{"compound": "Xe", "space_group": "P63/mmc", "system": "at 8 GPa", "expt.": "Xe (solid, Fm-3m) at ambient pressure: band gap 9.33 eV", "method": "HSE06+D3", "theoretical smallest direct gap [eV]": 7.976}
{"compound": "W2S3Se", "space_group": "R3m", "system": "R3m order with 5% unlike pairs", "method": "HSE06+D3(BJ)", "theoretical smallest direct gap [eV]": 2.148}
{"compound": "Zn4SbP3Br4", "space_group": "Cm", "method": "r2SCAN+D3(BJ)", "theoretical smallest direct gap [eV]": 0.630}
{"compound": "B2S2O9", "space_group": "C2", "system": "at 1.5 GPa", "method": "r2SCAN+D3(BJ)", "theoretical smallest direct gap [eV]": 8.130}
{"compound": "Ag4SiGeS6", "space_group": "Cm", "system": "at 8 GPa", "method": "PBEsol+D3(BJ)", "theoretical smallest direct gap [eV]": 1.183}
{"compound": "CsRbAgBi", "space_group": "Amm2", "method": "HSE06", "theoretical smallest direct gap [eV]": 1.172, "G_H [GPa]": 5.51, "VRH Young's modulus [GPa]": 14.51, "energy difference ΔE with respect to the P21/m phase [meV atom⁻¹]": 6.84, "Poisson's ratio ν_H in the Hill approximation": 0.317, "longitudinal acoustic velocity (polycrystalline average) [km s⁻¹]": 1.997}
{"compound": "TiMo2S8", "space_group": "P-3m1", "system": "at 2 GPa", "method": "HSE06+D3(BJ)", "theoretical smallest direct gap [eV]": 0.397}
{"compound": "Li9BiSb2", "space_group": "Immm", "method": "HSE06", "theoretical smallest direct gap [eV]": 1.148, "orientationally averaged effective hole mass (harmonic average) [m₀]": 0.256}
{"compound": "SrCaMo2O8", "space_group": "I-4", "method": "HSE06", "theoretical smallest direct gap [eV]": 5.033, "median ħω of optical transitions [eV]": 9.275}
{"compound": "In2CS", "space_group": "P-4m2", "method": "HISS", "theoretical smallest direct gap [eV]": 1.615, "orientationally averaged effective hole mass (harmonic average) [m₀]": 0.287}
{"compound": "Na2AgBi3ZrS8", "space_group": "C2/m", "method": "HLE17", "theoretical smallest direct gap [eV]": 2.078}
{"compound": "Mg3Cd2ZnSe6", "space_group": "P3m1", "method": "HSE06", "theoretical smallest direct gap [eV]": 2.166}
{"compound": "Pb2MoO5", "space_group": "I4mm", "method": "GW (G0W0 from HSE06)", "theoretical smallest direct gap [eV]": 4.359}
{"compound": "Ga3PAsSb", "space_group": "P3m1", "method": "B3LYP", "theoretical smallest direct gap [eV]": 0.618}
{"compound": "zinc-blende BeS", "method": "WC", "theoretical smallest direct gap [eV]": 5.561}
{"compound": "ordered GeSe0.5Te0.5", "space_group": "Cm", "system": "(001)-plane biaxial strain: +3%, cell clamped out of plane", "method": "HSE06", "theoretical smallest direct gap [eV]": 1.127, "strain energy [meV atom⁻¹]": 10.14, "average in-plane normal stress (+ tensile, − compressive) [GPa]": 2.081}